formula; case; theory; remark; binding energy offset of the hafnium 4f7/2 photoemission peak from the substrate's own peak [eV]
fluorinated monoclinic HfO2(001) surface with 7.6 bridging F atoms per nm²; "surface Hf atom (bonded to 4 O and 2 F, and to O of the adsorbate; 1.0 Å below the adsorbate-free surface's top heavy atom) beside intact adsorbed RuO4, surface coverage 0.95 nm⁻²"; HSE06 ΔSCF on r2SCAN+rVV10 geometries; "its lab check passed, but had no case like this; one of several forms of this termination; the surface is metastable, as it has a lower form; less sure for a transition metal in a compound"; 0.15